crystal & symmetry & theory & remark & excess enthalpy over a mechanical mixture of P4/mmm Ni2AuZn and P4/mmm Pd2AuZn [meV/atom] \\
\hline
NiPdAuZn & Pmmm & SevenNet-l3i5 (machine-learned potential) & doubtful: the cell and its end members may not have kept one structure & -3.127 \\